First-principles data

Within rev-vdW-DF2//r2SCAN+rVV10, the reaction HfCp(NMe2)3 → C11H22HfN3* + H* (by C-H scission; HfCp(NMe2)3 = (cyclopentadienyl)tris(dimethylamido)hafnium) at a full inhibitor layer of ethanol (bound by EtOH → C2H5O* + ½ H2; 4.7 per nm²) on clean (111) facet of Cu (supercell area of 1.48 nm²) (remark: not checked against measurements; a product has no bond to the surface, and might desorb; the inhibitors move aside, over an unknown barrier) is found to have a reaction energy from the separated reactants to the adsorbed products of 0.72 eV.